Calculated properties

r2SCAN meta-GGA gives LaAsS (No. 62) a second-order elastic constant C11 of 137 GPa, a second-order elastic constant C12 of 35.7 GPa, a second-order elastic constant C13 of 41.9 GPa, a second-order elastic constant C22 of 155 GPa, a second-order elastic constant C23 of 52.1 GPa and a second-order elastic constant C33 of 134 GPa.
r2SCAN meta-GGA gives AlYO₃ (No. 63) a second-order elastic constant C11 of 177 GPa, a second-order elastic constant C12 of 57.3 GPa, a second-order elastic constant C13 of 124 GPa, a second-order elastic constant C22 of 175 GPa, a second-order elastic constant C23 of 123 GPa and a second-order elastic constant C33 of 241 GPa.
r2SCAN meta-GGA gives SnPdNi (No. 11) a second-order elastic constant C44 of 64.4 GPa, a second-order elastic constant C55 of 38.9 GPa, a second-order elastic constant C66 of 60.8 GPa, a second-order elastic constant C15 of -10.3 GPa, a second-order elastic constant C25 of -10.3 GPa and a second-order elastic constant C35 of -28.2 GPa.
r²SCAN+U predicts that Mn₃TeO₆ (No. 148) has a second-order elastic constant C15 of 16.0 GPa.
r2SCAN meta-GGA predicts that IrK₄O₄ (No. 12) has a second-order elastic constant C11 of 55.8 GPa, a second-order elastic constant C12 of 20.3 GPa, a second-order elastic constant C13 of 24.2 GPa, a second-order elastic constant C22 of 95.7 GPa, a second-order elastic constant C23 of 16.1 GPa and a second-order elastic constant C33 of 65.5 GPa.
r2SCAN meta-GGA predicts that Fe₂YC₂ (No. 70) has a second-order elastic constant C44 of 75.0 GPa, a second-order elastic constant C55 of 122 GPa and a second-order elastic constant C66 of 44.5 GPa.
r2SCAN meta-GGA predicts that LaYPd4Al2 (P-6m2) has a second-order elastic constant C11 of 169 GPa, a second-order elastic constant C12 of 87.2 GPa, a second-order elastic constant C13 of 67.5 GPa, a second-order elastic constant C33 of 130 GPa and a second-order elastic constant C44 of 29.2 GPa.
r2SCAN meta-GGA gives HgMg₂S₃ (No. 43) a second-order elastic constant C44 of 27.9 GPa, a second-order elastic constant C55 of 28.0 GPa and a second-order elastic constant C66 of 10.2 GPa.
r²SCAN+rVV10 predicts that Sn₄TeSe₄ (No. 87) has a second-order elastic constant C16 of -11.5 GPa.
r²SCAN+rVV10 gives YSb₃S₆ (No. 11) a second-order elastic constant C44 of 21.3 GPa, a second-order elastic constant C55 of 16.9 GPa, a second-order elastic constant C66 of 28.6 GPa, a second-order elastic constant C15 of 8.4 GPa, a second-order elastic constant C25 of 6.3 GPa and a second-order elastic constant C35 of 0.0 GPa.
r2SCAN meta-GGA gives Mo₂Zr₂C₃ (No. 12) a second-order elastic constant C46 of -15.9 GPa.
r2SCAN meta-GGA predicts that La3RhSn3 (C2/m) has a second-order elastic constant C11 of 106 GPa, a second-order elastic constant C12 of 52.8 GPa, a second-order elastic constant C13 of 36.0 GPa, a second-order elastic constant C22 of 101 GPa, a second-order elastic constant C23 of 56.5 GPa and a second-order elastic constant C33 of 113 GPa.
r2SCAN meta-GGA gives AuCa₅Si₂ (No. 140) a second-order elastic constant C11 of 86.6 GPa, a second-order elastic constant C12 of 26.3 GPa, a second-order elastic constant C13 of 23.4 GPa, a second-order elastic constant C33 of 67.5 GPa, a second-order elastic constant C44 of 18.3 GPa and a second-order elastic constant C66 of 39.1 GPa.
r2SCAN meta-GGA predicts that ZrYGe (No. 139) has a second-order elastic constant C11 of 105 GPa, a second-order elastic constant C12 of 58.5 GPa, a second-order elastic constant C13 of 59.5 GPa, a second-order elastic constant C33 of 169 GPa, a second-order elastic constant C44 of 56.5 GPa and a second-order elastic constant C66 of 49.8 GPa.
r²SCAN+rVV10 predicts that Ag₂GeTe₃ (No. 9) has a second-order elastic constant C11 of 53.4 GPa, a second-order elastic constant C12 of 26.1 GPa, a second-order elastic constant C13 of 22.8 GPa, a second-order elastic constant C22 of 71.1 GPa, a second-order elastic constant C23 of 27.9 GPa and a second-order elastic constant C33 of 62.2 GPa.
r2SCAN meta-GGA predicts that Sr₂NF (No. 166) has a second-order elastic constant C11 of 130 GPa, a second-order elastic constant C12 of 35.9 GPa, a second-order elastic constant C13 of 34.2 GPa, a second-order elastic constant C33 of 88.3 GPa, a second-order elastic constant C44 of 32.2 GPa and a second-order elastic constant C14 of -1.5 GPa.